DFT results

PtIn5 (I4/mcm), (110) surface, 3.5 Å film | HSE06 hybrid DFT | computed band-gap energy 0.00 eV